Simulation summary

- 180° domain wall of (110) orientation in ZrO2 in its polar orthorhombic Pca2_1 structure, a twin that exchanges a and b, by the operation (b,-a,-c): r2SCAN+rVV10 (remark: not checked against measurements) change in polarization across the wall (with oxygen staying in its cation tetrahedron) 107.4 μC/cm², expansion across the wall 7 pm